When the reaction Ru(dmpd)2* + O* → Ru(CH3C(CH2)CHC(CH2)CH2)(dmpd)* + OH* on Ru(10-15) (dmpd: 2,4-dimethylpentadienyl) is calculated with rev-vdW-DF2 (remark: a much lower path may exist), the transition-state C–H bond length for the bond being broken is 1.45 Å, the H-O bond length in the transition state (forming bond) is 1.23 Å, the rigid-slab imaginary frequency at the first-order saddle point, given as a positive number is 1575 cm⁻¹, the q_ads(TS), net Bader charge is -1.57 e and the ZPE(TS) − ZPE(reactant state) is -0.16 eV. We ran hybrid DFT (HSE06) on hafnium on the aluminum site (Hf_Al) in aluminum antimonide (remark: this method missed its lab check on levels) and found that its zero-phonon line energy E_ZPL for capture of a hole by the defect with charge 0 is 1.06 eV, its relaxation energy for hole capture in charge state 0 is 0.09 eV, its emission peak energy for radiative hole capture in charge state 0 is 0.97 eV and its emission linewidth at 300 K for hole capture by the 0 charge state is 0.16 eV. We ran hybrid DFT (HSE06) on a vacancy–silicon defect pair (V_Ga–Si_Ga) in IGZO (space group P2/m, no. 10) (Ga and Zn ordered in rows, charge -1, spin 1/2, about C1 symmetry, nucleus: O with 2 Ga at 1.89 to 2.20 Å and 2 Zn at 1.98 to 1.99 Å, 2.55 Å from the atom with the most spin) (remark: this charge is never the stable one) and found that its principal component of A(¹⁷O) with the smallest absolute value is -9.90 MHz, its ¹⁷O HFC principal value A_ii (second largest in magnitude) is -10.0 MHz, its largest-magnitude principal value of the ¹⁷O hyperfine tensor is -56.2 MHz and its A_iso^core(¹⁷O) is 12.7 MHz. We ran ωB97M-V//r2SCAN+rVV10 on the ligand transfer F* + HCOOH → HCOO* + HF, which hands HCOO to a top Al atom (originally bonded to 3 O and 3 F) on fluorinated α-Al2O3(0001), with 15.3 F per nm² (1.37 nm² cell) (remark: not checked against measurements; the ligand ends on another atom) and found that its E_rxn, isolated reactants to isolated products is 0.61 eV. We ran DFT (r2SCAN) on Ag migration by the interstitial mechanism in Ti2AlC (space group P63/mmc) (remark: not checked against measurements) and found that its migration energy in the (001) plane is 0.29 eV, its upper bound on the 3D migration barrier is 8.35 eV and its formation energy of the highest transition state for Ag migration, referenced to bulk Ag is 1.52 eV. We ran RPBE//rev-vdW-DF2 on the reaction SiCl2F* → SiCl2* + F* on Si-terminated MnP-type RhSi(011) (axes b < a < c) and found that its reaction barrier measured from the adsorbed reactant is 0.26 eV. When the gas-phase reaction RhCp(CO)(NCMe) → RhCp(NCMe) + CO (NCMe: acetonitrile) is calculated with PBE0-D3(BJ), the reactant Rh-C distance to the leaving group is 1.819 Å, the total Wiberg-Mayer bond index to the leaving ligand is 1.17, the relaxed force constant of the breaking bond is 359 N/m, the Bader fragment charge of the leaving ligand before dissociation is -0.21 e and the vertical electronic dissociation energy (unrelaxed fragments) is 250 kJ/mol. We ran r2SCAN+rVV10 on the etch step (*O)SiF3 + PF5(g) → *OPF4 + SiF4(g) (PF5 breaking the last Si-O back bond; once the site has reacted with 1 HF) on α-quartz SiO2(0001) with 9.7 geminal silanols per nm² (1.44 nm² cell) (remark: other bonds change too) and found that its ΔZPE of reaction (isolated reactants to isolated products) is -0.01 eV. When a short-circuited TiN(111)/Al₀.₆₇Sc₀.₃₃N(0001)/TiN(111) capacitor with a wurtzite film and Ti-terminated electrodes (8 cation planes thick, ordered alloy with zigzag chains of the rarer cation, at +1% biaxial strain, rock-salt TiN strained to fit the film, abrupt single-domain model) is calculated with PBEsol on r2SCAN+rVV10 geometries (remark: not checked against measurements), the out-of-plane E-field in the film (negative if depolarizing) is 5.4 MV/cm. When Re on Zr's site in ZrO2 (space group Pca21) is calculated with hybrid DFT (HSE06), the emission linewidth at 300 K for hole capture by the 0 charge state is 0.73 eV. When SiF adsorbed on Mo(111) (1.2 nm² of surface per periodic cell) is calculated with RPBE//rev-vdW-DF2, the ΔE_f per adsorbate at θ = 0.8 nm⁻² (ref. HF(g), SiH₄(g), H₂(g)) is -2.49 eV, the ΔE_f per adsorbate at θ = 2.5 nm⁻² (ref. HF(g), SiH₄(g), H₂(g)) is -2.40 eV, the ΔE_f per adsorbate at θ = 5.8 nm⁻² (ref. HF(g), SiH₄(g), H₂(g)) is -2.37 eV, the ΔE_f per adsorbate at θ = 8.3 nm⁻² (ref. HF(g), SiH₄(g), H₂(g)) is -2.24 eV, the ΔE_f per adsorbate at θ = 10.0 nm⁻² (ref. HF(g), SiH₄(g), H₂(g)) is -2.08 eV and the ΔE_f per adsorbate at θ = 11.6 nm⁻² (ref. HF(g), SiH₄(g), H₂(g)) is -1.91 eV. When the aqueous oxidation of the Si-Si bond of SiH2(OH)-SiH2CH3 (a cluster model of carbon-doped silicon) by HO2⁻ (reactants plus 3 explicit H2O, etchant conc. 1 M, multistep oxidative route) is calculated with LC-ωPBE-D3(BJ)/SMD//B3LYP-D4 (remark: this method missed its lab check), the overall free-energy barrier ΔG‡ (25 °C, largest climb from the reactants or any earlier minimum) is 59.6 kJ/mol and the per-bond log10 TST rate (rate in s⁻¹) for 1 M etchant at T = 25 °C is 2.4.